DFT results

At the r2SCAN+U level, BaHgCrF4 in P4/nmm shows a volumetric mass density of 4.68 g/cm3.
According to r2SCAN+U, Ca2MnRuO6 in P2_1/c has a volumetric mass density of 4.97 g/cm3 and a DOS(EF) of 0.123 per eV per atom.
According to PBE, Y5Au2Sb in I4/mcm has a volumetric mass density of 7.45 g/cm3, a decomposition energy (negative if stable) of 11 meV atom⁻¹, an energy of cohesion of 4.51 eV atom⁻¹ and a DOS(EF) of 0.91 per eV per atom.
According to r2SCAN+rVV10, K2NbI4F2 in I4/mmm has a volumetric mass density of 4.03 g/cm3, a decomposition energy (negative if stable) of 13 meV atom⁻¹ and an energy of cohesion of 3.63 eV atom⁻¹.